Calculated properties

| Compound | Space group | Case | Theory | Remark | Result |
|---|---|---|---|---|---|
| Ga2MnMgO6 | R3 | (10-17) face, top layer O, then Mg (out of MgGa), O and Mn, from the bulk band edges | r2SCAN+U | - | EA 4.4 eV |
| HfO2 | Pca21 | Mg on Hf's site next to Si on Hf's site | DFT-r2SCAN | some electrons of Mg_Hf–Si_Hf(-4) may be the host's own; Mg_Hf–Si_Hf(-4) may not be converged | (4-/3-) CTL above the VBM 4.78 eV |
| C26H28CdN4O8 | P-1 | (010) face, top layer H, then half a plane of H, CH, C2ON, CH (out of CH2), H (out of CH2), C, C, C, C, H, half a plane of H, CN and H | r2SCAN+rVV10 | - | outward displacement of the outermost H atoms relative to the slab centre 0.07 Å |
| AlNaF4 | Cmcm | (001) face, top layer half a plane of F, then NaAlF | DFT-r2SCAN | - | surface energy σ 0.8 J/m2 |